Computed values

- Fe5Rh7Sn4 in I222: DFT-PBE ΔE_f -0.24 eV per atom
- Ca₃N₂ in P-3m1: r2SCAN+rVV10 ΔE_f -0.92 eV per atom; vs observed: Ca3N2 (Ia-3): formation enthalpy -431 kJ/mol (single crystal, 298 K)
- Cd₂Pt₂Mg₃Sc₅ in F-43m: DFT (r2SCAN) ΔE_f -0.62 eV per atom
- TiIrAl in Pnma: DFT-PBE ΔE_f -0.80 eV per atom